Simulation summary

When LaZnRhGe2 in #119 is calculated with GGA-PBEsol, the bulk modulus is 113 GPa.
We ran MACE-MPA-0 (machine-learned potential) on Al5Ga3Ge4O20 in #1 and found that its bulk modulus is 120 GPa.
We ran PET-OMat-S (machine-learned potential) on CrNi3Mo4B4 in Aem2 and found that its bulk modulus is 257 GPa.
We ran PET-OMat-S (machine-learned potential) on WMn2 in P63/mmc and found that its bulk modulus is 259 GPa.
When Mg2Ge2SbAs2P in #5 is calculated with HSE, the bulk modulus is 59 GPa.
When CaPtGeSi2 in #107 is calculated with GGA-PBEsol, the bulk modulus is 105 GPa.
We ran SevenNet-l3i5 (machine-learned potential) on Cd3Zn4Te7 in #160 and found that its bulk modulus is 39 GPa.
We ran PET-OMAD-S (machine-learned potential) on Mg4Hf3ZrCu3AgIn4 in #160 and found that its bulk modulus is 88 GPa.
When La6RhTe2 in #189 is calculated with PET-OMat-S (machine-learned potential), the bulk modulus is 44 GPa.
When SnGe2C3Si2 in #1 is calculated with GGA-PBEsol, the bulk modulus is 142 GPa.
When Sc2GeTe in #160 is calculated with PET-OMAD-S (machine-learned potential), the bulk modulus is 70 GPa.
We ran PET-MAD-S 1.6 (machine-learned potential) on CsSrSbBr6 in #149 and found that its bulk modulus is 11 GPa.
When Ta5TiFe2 in #115 is calculated with EAM (force field), the bulk modulus is 160 GPa.
When SnZnSeTe in #186 is calculated with rVV10, the bulk modulus is 27 GPa.
We ran rVV10 on InAlS3 in #36 and found that its bulk modulus is 40 GPa.
When PtPd2Ag3 in P-3m1 is calculated with PET-OMat-S (machine-learned potential), the bulk modulus is 132 GPa.
We ran GGA-PBEsol on In2Al5As6Sb in #160 and found that its bulk modulus is 61 GPa.
When TaPt2Si3 in Pmc21 is calculated with GGA-PBEsol, the bulk modulus is 200 GPa.
We ran GGA-PBEsol on Ti2NbNi3Cu3Al3 in Imm2 and found that its bulk modulus is 172 GPa.
When BaGa2Ge2 in #63 is calculated with PET-MAD-S 1.6 (machine-learned potential), the bulk modulus is 52 GPa.
We ran MACE-MPA-0 (machine-learned potential) on Lu4Zr3TiO14 in #166 and found that its bulk modulus is 174 GPa.
When Pd2AgSn4 in #166 is calculated with MACE-MPA-0 (machine-learned potential), the bulk modulus is 65 GPa.
We ran SevenNet-0 (machine-learned potential) on Rb2KAs in #194 and found that its bulk modulus is 12 GPa.
When FeIr2Ni in #119 is calculated with GGA-PBEsol, the bulk modulus is 276 GPa.
When Sc4Zn3Si in #166 is calculated with GGA-PBEsol, the bulk modulus is 88 GPa.
When Ba2Ru2AsPF2 in #74 is calculated with PET-MAD-S 1.6 (machine-learned potential), the bulk modulus is 70 GPa.
We ran GGA-PBEsol on SnGeSi5C in #82 and found that its bulk modulus is 100 GPa.
When CaZnGe in #189 is calculated with GGA-PBEsol, the bulk modulus is 60 GPa.
When NbWS3Se in #156 is calculated with rVV10, the bulk modulus is 56 GPa.
When Cs2Hg3Sn2S8 in #2 is calculated with GGA-PBEsol, the bulk modulus is 16 GPa.
When BaMg2Ag2Ga2 in #166 is calculated with GGA-PBEsol, the bulk modulus is 49 GPa.
We ran PET-OMat-S+D3(BJ) (machine-learned potential) on CaWO4 in P2/c and found that its bulk modulus is 97 GPa. Experiment gives CaWO4 (I41/a) a bulk modulus of 78 GPa.